First-principles data

tetragonal HfWO4 (space group P4/nmm) (under biaxial strain of -1% in the (001) plane) was studied in DFT-r2SCAN, where its strain normal to the (001) plane equals 0.616 %.